[RPBE ΔSCF on r2SCAN+rVV10 geometries] bare Ir(111), surface Ir atom (bonded to 9 Ir, and to Al of the adsorbate; level with the adsorbate-free surface's top heavy atom; one of 2 alike) beside the adsorbed product of the step AlCl3 → AlCl2* + Cl*, coverage 0.98 per nm² (remark: its lab check passed, but had no case like this; the product may have lower forms): Ir 4f7/2 BE (vs. E_F, one-point calibration to experiment) = 60.31 eV, Ir 4f7/2 binding energy shift relative to the substrate peak = -0.50 eV